First-principles data

monoclinic Cr<sub>4</sub>ZrVC<sub>4</sub> (C2/m)
functional: PET-OMat-S (machine-learned potential)
wavenumber of the lowest-lying optical phonon at the Brillouin zone centre (negative if imaginary): 127.0 cm^-1

trigonal Al<sub>5</sub>InSb<sub>6</sub> (P31m)
functional: LDA
remark: doubtful
ε<sub>s</sub>: 13.5

tetragonal Sr<sub>2</sub>HfMnO<sub>6</sub> (P4/mmm)
functional: PBEsol
remark: not the ground state
highest spin moment of any atom: 2.802 μ_B

wurtzite mercury(II) telluride
functional: PET-MAD-S 1.6 (machine-learned potential)
wavenumber of the lowest-lying optical phonon at the Brillouin zone centre (negative if imaginary): 22.21 cm^-1

trigonal LiAgGa<sub>2</sub>Si<sub>2</sub> (P-3m1)
functional: PBEsol
electronic DOS in a window of about ±0.2 eV centered on the Fermi energy: 0.213 states/eV per atom

tetragonal GeBi<sub>2</sub>S<sub>2</sub>Te<sub>2</sub> (I-4m2), under an applied pressure of 4 GPa
functional: r²SCAN
atomic volume: 27.9 Å^3/atom

spinel Lu<sub>2</sub>CdS<sub>4</sub>
functional: PBEsol
formation enthalpy: -1.70 eV atom⁻¹

trigonal Al<sub>2</sub>NP (P3m1)
functional: PBE
atomic volume: 15.3 Å^3/atom

rhombohedral LiAgCl<sub>2</sub> (R-3m)
functional: PBE
formation enthalpy: -1.13 eV atom⁻¹

Ge<sub>3</sub>S<sub>4</sub>Se<sub>2</sub>, 2D form, cell parameters taken from Sn<sub>3</sub>S<sub>4</sub>Se<sub>2</sub>
functional: GLLB-SC
calculated bandgap: 1.11 eV

monoclinic InCuH<sub>2</sub>O<sub>2</sub> (C2)
functional: LDA
electronic DOS in a window of about ±0.2 eV centered on the Fermi energy: 0.043 states/eV per atom

monoclinic W<sub>3</sub>SnSe<sub>3</sub>Te<sub>5</sub> (Pm)
functional: LDA
remark: doubtful: it includes the strain energy of another functional's geometry
formation enthalpy: -0.06 eV atom⁻¹

Bi<sub>2</sub>InSbS<sub>6</sub>, 2D form
functional: PBEsol+D3
calculated direct band gap: 1.349 eV

monoclinic Sc<sub>2</sub>Au<sub>2</sub>O<sub>3</sub>Se<sub>3</sub> (C2)
functional: PET-OMAD-S+D3(BJ) (machine-learned potential)
atomic volume: 16.7 Å^3/atom

TaWC2 (C2/m)
functional: r²SCAN
length of lattice vector a: 10.37 Å
unit-cell parameter b: 3.119 Å
unit cell dimension c: 8.840 Å
density ρ: 14.92 g/cc
average nearest-neighbour interatomic distance: 2.166 Å
lattice parameter β (conventional cell): 114.8 °

tetragonal NaSr<sub>4</sub>Fe<sub>10</sub>P<sub>10</sub> (I4/m)
functional: PBE
formation enthalpy: -0.78 eV atom⁻¹